First-principles data

tetragonal Sc4NbGa3 (#139) / MACE-MPA-0 (machine-learned potential) / Hill-averaged shear modulus GH: 42.27 GPa / Young's modulus E in the Hill approximation: 108.9 GPa / C11: 142.4 GPa / C12: 35.39 GPa / C13: 73.93 GPa / C33: 120.5 GPa
trigonal TiSn2O6 (#162), fixed ZrSn2O6 cell / DFT-PBEsol / Hill-averaged shear modulus GH: 89.68 GPa / Young's modulus E in the Hill approximation: 221.8 GPa / C11: 273.7 GPa / C12: 111.1 GPa / C13: 80.15 GPa
monoclinic Cd2Sn3O8 (#12) / DFT-r2SCAN / Hill-averaged shear modulus GH: 36.12 GPa / Young's modulus E in the Hill approximation: 98.30 GPa / polycrystalline Poisson's ratio ν (Hill average): 0.361 / polycrystalline longitudinal sound velocity: 5.004 km s⁻¹ / S-wave velocity of the polycrystalline material: 2.336 km s⁻¹
TaNbNi4 (P-3m1) / PET-OMat-S (machine-learned potential) / Hill-averaged shear modulus GH: 77.78 GPa / Young's modulus E in the Hill approximation: 207.5 GPa / C11: 323.0 GPa / C12: 151.1 GPa / C13: 148.2 GPa / C33: 334.1 GPa
hexagonal CaNiPH (#186) / MACE-MPA-0 (machine-learned potential) / Hill-averaged shear modulus GH: 31.50 GPa / Young's modulus E in the Hill approximation: 83.07 GPa / C11: 114.1 GPa / C12: 69.73 GPa / C13: 39.93 GPa / C33: 160.0 GPa
cubic Nb6MnMg (#200) / DFT-r2SCAN / Hill-averaged shear modulus GH: 50.16 GPa / Young's modulus E in the Hill approximation: 136.9 GPa / C11: 307.7 GPa / C12: 99.70 GPa / C44: 29.33 GPa / polycrystalline Poisson's ratio ν (Hill average): 0.365
monoclinic La4As2SbBi (#10) / PET-OMAD-S (machine-learned potential) / Hill-averaged shear modulus GH: 21.44 GPa / Young's modulus E in the Hill approximation: 57.05 GPa / polycrystalline Poisson's ratio ν (Hill average): 0.331 / polycrystalline longitudinal sound velocity: 3.539 km s⁻¹ / S-wave velocity of the polycrystalline material: 1.780 km s⁻¹ / Debye temperature ΘD from the average sound velocity: 187.6 K
rhombohedral Hf2Zr2TiSe10 (#160) / MACE-MPA-0 (machine-learned potential) / Hill-averaged shear modulus GH: 41.49 GPa / Young's modulus E in the Hill approximation: 107.1 GPa / C11: 225.8 GPa / C12: 55.39 GPa / C13: 33.03 GPa / C33: 117.2 GPa
rhombohedral Ca3CrO6 (#146) / MACE-MPA-0 (machine-learned potential) / Hill-averaged shear modulus GH: 26.30 GPa / Young's modulus E in the Hill approximation: 70.96 GPa / C11: 155.1 GPa / C12: 78.04 GPa / C13: 63.21 GPa / C33: 69.47 GPa
monoclinic HfZr2PdNi3As4 (#6) / SevenNet-l3i5 (machine-learned potential) / Hill-averaged shear modulus GH: 42.76 GPa / Young's modulus E in the Hill approximation: 115.6 GPa / polycrystalline Poisson's ratio ν (Hill average): 0.352 / polycrystalline longitudinal sound velocity: 4.705 km s⁻¹ / S-wave velocity of the polycrystalline material: 2.247 km s⁻¹ / Debye temperature ΘD from the average sound velocity: 293.7 K
SrGa2As2 (P63/mmc) / DFT-r2SCAN / Hill-averaged shear modulus GH: 40.33 GPa / Young's modulus E in the Hill approximation: 98.17 GPa / C11: 109.9 GPa / C12: 34.32 GPa / C13: 29.85 GPa / C33: 112.8 GPa
trigonal LaHfSbO6 (#149) / DFT-PBEsol / Hill-averaged shear modulus GH: 55.35 GPa / Young's modulus E in the Hill approximation: 146.4 GPa / C11: 256.3 GPa / C12: 129.5 GPa / C13: 96.03 GPa
tetragonal KLiZnTe2 (#119) / DFT (LDA) / Hill-averaged shear modulus GH: 14.14 GPa / Young's modulus E in the Hill approximation: 36.83 GPa / C11: 67.94 GPa / C12: 11.76 GPa / C13: 16.94 GPa
rhombohedral In6GaAs7 (#146) / DFT-r2SCAN / Hill-averaged shear modulus GH: 30.81 GPa / Young's modulus E in the Hill approximation: 78.80 GPa / C11: 106.6 GPa / C12: 39.00 GPa / C13: 32.40 GPa
orthorhombic Y2Nb3FeGe4 (#21) / PET-OMat-S (machine-learned potential) / Hill-averaged shear modulus GH: 28.87 GPa / Young's modulus E in the Hill approximation: 79.26 GPa / polycrystalline Poisson's ratio ν (Hill average): 0.373 / polycrystalline longitudinal sound velocity: 4.522 km s⁻¹ / S-wave velocity of the polycrystalline material: 2.037 km s⁻¹ / Debye temperature ΘD from the average sound velocity: 255.6 K
tetragonal Ca3RuFe2O9 (#123) / SevenNet-0 (machine-learned potential) / Hill-averaged shear modulus GH: 41.35 GPa / Young's modulus E in the Hill approximation: 112.5 GPa / C11: 228.2 GPa / C12: 111.1 GPa / C13: 93.35 GPa / C33: 176.4 GPa
Ca2SF2 (P-3m1) / SevenNet-l3i5 (machine-learned potential) / Hill-averaged shear modulus GH: 34.29 GPa / Young's modulus E in the Hill approximation: 86.56 GPa / C11: 98.92 GPa / C12: 37.32 GPa / C13: 41.86 GPa / C33: 106.3 GPa
LuTaS4 (P2/m), on the lattice of ScTaS4 / r²SCAN+D3(BJ) / Hill-averaged shear modulus GH: 30.90 GPa / Young's modulus E in the Hill approximation: 76.12 GPa / polycrystalline Poisson's ratio ν (Hill average): 0.232
tetragonal TiAg2Al (#123) / PET-OMat-S (machine-learned potential) / Hill-averaged shear modulus GH: 30.18 GPa / Young's modulus E in the Hill approximation: 82.44 GPa / C11: 127.1 GPa / C12: 78.25 GPa / C13: 99.39 GPa / C33: 113.8 GPa
orthorhombic HfIr6Sn (#38) / PET-MAD-S 1.6 (machine-learned potential) / Hill-averaged shear modulus GH: 145.0 GPa / Young's modulus E in the Hill approximation: 365.7 GPa / max. Γ phonon freq. (computed cell): 201.1 cm^-1 / energy relative to the P4/mmm ordering: 2.022 meV atom⁻¹ / polycrystalline Poisson's ratio ν (Hill average): 0.261 / polycrystalline longitudinal sound velocity: 4.784 km s⁻¹
tetragonal Nb3Fe2Ni (#139) / SevenNet-l3i5 (machine-learned potential) / Hill-averaged shear modulus GH: 24.47 GPa / Young's modulus E in the Hill approximation: 70.13 GPa / C11: 228.8 GPa / C12: 142.6 GPa / C13: 157.7 GPa / C33: 203.7 GPa
orthorhombic Tl2Al3P3S3 (#25) / PET-OMat-S (machine-learned potential) / Hill-averaged shear modulus GH: 19.58 GPa / Young's modulus E in the Hill approximation: 50.40 GPa / polycrystalline Poisson's ratio ν (Hill average): 0.287 / polycrystalline longitudinal sound velocity: 3.964 km s⁻¹ / S-wave velocity of the polycrystalline material: 2.167 km s⁻¹ / Debye temperature ΘD from the average sound velocity: 247.4 K
trigonal RhTeBr (#156) / r²SCAN+rVV10 / Hill-averaged shear modulus GH: 16.45 GPa / Young's modulus E in the Hill approximation: 42.40 GPa / C11: 101.3 GPa / C12: 35.28 GPa / C13: 17.12 GPa
tetragonal TiCoAgAl (#119) / EAM (force field) (remark: doubtful: the cell is unstable against strain in DFT) / Hill-averaged shear modulus GH: 42.01 GPa / Young's modulus E in the Hill approximation: 112.5 GPa / C11: 153.3 GPa / C12: 103.1 GPa / C13: 100.8 GPa / C33: 138.8 GPa
SrCoNi4 (P-6m2) / PET-OMat-S (machine-learned potential) / Hill-averaged shear modulus GH: 46.54 GPa / Young's modulus E in the Hill approximation: 122.1 GPa / C11: 148.0 GPa / C12: 77.89 GPa / C13: 79.47 GPa / C33: 217.9 GPa
tetragonal CuVAl (#107) / MACE-MPA-0 (machine-learned potential) / Hill-averaged shear modulus GH: 54.91 GPa / Young's modulus E in the Hill approximation: 146.7 GPa / C11: 223.8 GPa / C12: 88.07 GPa / C13: 139.3 GPa / C33: 161.9 GPa
orthorhombic CdZnSnO4 (#51) / DFT-PBEsol / Hill-averaged shear modulus GH: 50.16 GPa / Young's modulus E in the Hill approximation: 135.0 GPa / polycrystalline Poisson's ratio ν (Hill average): 0.346 / polycrystalline longitudinal sound velocity: 5.666 km s⁻¹ / S-wave velocity of the polycrystalline material: 2.749 km s⁻¹
ZnInPTe (R3m) / BLYP / Hill-averaged shear modulus GH: 23.80 GPa / Young's modulus E in the Hill approximation: 60.14 GPa / C11: 78.91 GPa / C12: 26.39 GPa / C13: 21.24 GPa / C33: 86.04 GPa
FePdAl2 (P4/mmm) / SevenNet-0 (machine-learned potential) / Hill-averaged shear modulus GH: 58.93 GPa / Young's modulus E in the Hill approximation: 157.1 GPa / C11: 206.2 GPa / C12: 130.9 GPa / C13: 133.7 GPa / C33: 199.3 GPa
orthorhombic Pb3CdS4 (#25) / PET-OMat-S (machine-learned potential) / Hill-averaged shear modulus GH: 20.87 GPa / Young's modulus E in the Hill approximation: 52.34 GPa / polycrystalline Poisson's ratio ν (Hill average): 0.254 / polycrystalline longitudinal sound velocity: 3.041 km s⁻¹ / S-wave velocity of the polycrystalline material: 1.746 km s⁻¹ / Debye temperature ΘD from the average sound velocity: 194.6 K
monoclinic Ca2CoPt3 (#12) / PET-OMat-S (machine-learned potential) / Hill-averaged shear modulus GH: 55.40 GPa / Young's modulus E in the Hill approximation: 143.0 GPa / polycrystalline Poisson's ratio ν (Hill average): 0.291 / polycrystalline longitudinal sound velocity: 4.104 km s⁻¹ / S-wave velocity of the polycrystalline material: 2.229 km s⁻¹ / Debye temperature ΘD from the average sound velocity: 282.6 K
ZrFe2Pd9 (P4/mmm) / PET-OMat-S (machine-learned potential) / Hill-averaged shear modulus GH: 70.30 GPa / Young's modulus E in the Hill approximation: 184.1 GPa / C11: 222.8 GPa / C12: 133.2 GPa / C13: 130.2 GPa / C33: 216.2 GPa